## Hg2CdMgSe4 (Pmm2)
SCAN+rVV10 results
formation energy: -0.60 eV per atom

## Bi3Hg3Te5Se (Cm)
HSE06 results
formation energy: -0.17 eV per atom

## Cu2SnSe2Te (Imm2)
PET-MAD-S 1.6 (machine-learned potential) results
formation energy: -0.28 eV per atom

## Ru4Co8Nb3Hf (Pm-3m)
PBEsol results
formation energy: 0.08 eV per atom

## CoTiGe (P-62m)
MACE-MPA-0 (machine-learned potential) results
formation energy: -0.61 eV per atom

## AuPdV2 (P4/mmm)
LDA results
formation energy: -0.12 eV per atom

## Mg6S5Se (C2/m)
vdW-DF2 results
formation energy: -1.61 eV per atom

## V2TiWO8 (Cm)
r²SCAN results
formation energy: -2.70 eV per atom

## Hf2BiKO6 (R3)
revTPSS results
remark: doubtful: it includes the strain energy of another functional's geometry
formation energy: -2.71 eV per atom

## Al7P2AsSb4 (R3m)
PET-MAD-S 1.6 (machine-learned potential) results
formation energy: -0.38 eV per atom

## Ni3V (P6_3/mmc)
r²SCAN results
formation energy: -0.20 eV per atom

## HgRb2Se2 (C2/m)
HSE06 results
formation energy: -0.94 eV per atom